| crystal | system | functional | remark | apparent activation energy relative to the separated reactants [eV] | energy barrier with respect to the adsorbed state [eV] | increase in TS energy caused by the inhibitor, relative to the uninhibited surface, each at its best site [eV] | reaction energy with the products still adsorbed, referenced to the separated reactants [eV] |
|---|---|---|---|---|---|---|---|
| model SiOCH: methylated a-SiO₂, 2.8 Si-CH₃ nm⁻², 1.4 OH nm⁻² | reaction O-H* + Ru(PhEt)(Et-chd) → O-Ru(PhEt)(Et-chd·H)* (Ru(PhEt)(Et-chd) = (1-ethyl-1,4-cyclohexadiene)(ethylbenzene)ruthenium) at a full inhibitor layer of butylphosphonic acid (bound by BuPO3H2 + OH* → PC4H10O3* + H2O; 0.7 per nm²), A = 1.45 nm² per cell | HSE06-D3(BJ)//r2SCAN+rVV10 | not checked against measurements; one patch of a glass that a learned potential made; the slab may have a lower form | 1.00 | 2.03 | 0.50 | 0.13 |